Compound	Space group	Method	Energy of the lowest plasmon for the best-conducting or the mean polarisation [eV]
Li2Ca6Sc4O11	P-3m1	r2SCAN, for the best-conducting or the mean polarisation	1.99